crystal  space group  method  volume [Å³/atom]
Ni3Ge  Fm-3m  r²SCAN  11.1
Ba5Ca2Ta3O15  I4/m  r²SCAN  15.0
GaZrBr7  Pc  r2SCAN+rVV10  35.7
Y3Pd3Ga  C2/m  r²SCAN  21.4